bare cubic TaN(100), distorted, reaction Si(nPr)(OMe)3 → C6H15O3Si* + H* (by C-H scission, with the H going to the surface's N; Si(nPr)(OMe)3 = trimethoxy(propyl)silane), 1.54 nm² cell
functional: RPBE//r²SCAN+rVV10
remark: not checked against measurements; a structure isn't fully relaxed; its electronic state is in doubt; the ideal slab's distortion is peculiar to this cell
reaction energy before product desorption, relative to the separated reactants: 0.37 eV

bare Cu(111), reaction AlH3(NMe3) → AlH3* + NMe3* (AlH3(NMe3) = trihydrido(trimethylamine)aluminium) at a full inhibitor layer of butanethiol (bound by BuSH → C4H9S* + ½ H2; 6.1 per nm²), less one molecule per cell,, 1.48 nm² cell
functional: r²SCAN+rVV10
Al–N distance of the forming or breaking bond in the activated complex: 3.11 Å
Al–Cu distance of the forming or breaking bond in the activated complex: 2.57 Å
N–Cu distance of the forming or breaking bond in the activated complex: 5.05 Å